Task: estimate the r2SCAN+D3(BJ) result for C6H18SSi2 (C2/c) (P = 6 GPa) (remark: doubtful).
Answer: directional harmonic mean hole mass ⟨1/mh*⟩⁻¹ 2.808 m₀

Task: estimate the r²SCAN result for In2Al3AsSb4 (Cm).
Answer: directional harmonic mean hole mass ⟨1/mh*⟩⁻¹ 0.159 m₀

Q: What does mBJ give for ordered Sc0.875Al0.125N (Imm2) (P = 8 GPa)?
A: The directional harmonic mean hole mass ⟨1/mh*⟩⁻¹ is 0.416 m₀.

Q: What does PBEsol give for Ag2CdSiS3Te (Cm)?
A: The directional harmonic mean hole mass ⟨1/mh*⟩⁻¹ is 0.687 m₀.

Task: estimate the rVV10 result for C6H16Ga2Cl4N2 (P-1) (same cell size and shape as C6H16Al2Cl4N2).
Answer: directional harmonic mean hole mass ⟨1/mh*⟩⁻¹ 2.378 m₀

Task: estimate the r²SCAN result for ordered Ga0.2Al0.8P0.4Sb0.5As0.1 (C2).
Answer: directional harmonic mean hole mass ⟨1/mh*⟩⁻¹ 0.230 m₀

Q: What does PBEsol give for ordered GeS0.2Se0.6Te0.2 (R3m) (remark: doubtful: the gap is so narrow that the bands may be inverted)?
A: The directional harmonic mean hole mass ⟨1/mh*⟩⁻¹ is 0.257 m₀.

Task: estimate the LDA result for AuCClSe (Cmcm) ((010) biaxial strain, ε = -0.5%).
Answer: directional harmonic mean hole mass ⟨1/mh*⟩⁻¹ 1.288 m₀

Q: What does TASK give for RaAgSF (P4/nmm) (+1.5% uniaxial strain along [001])?
A: The directional harmonic mean hole mass ⟨1/mh*⟩⁻¹ is 1.037 m₀.

Task: estimate the r2SCAN+D3(BJ) result for ZrSn2S6 (R-3).
Answer: directional harmonic mean hole mass ⟨1/mh*⟩⁻¹ 0.731 m₀

Task: estimate the PBEsol+D3(BJ) result for ordered AlP0.25As0.75 (Amm2).
Answer: directional harmonic mean hole mass ⟨1/mh*⟩⁻¹ 0.255 m₀

Q: What does r²SCAN give for Al5Ga2Sb7 (R3m)?
A: The directional harmonic mean hole mass ⟨1/mh*⟩⁻¹ is 0.161 m₀.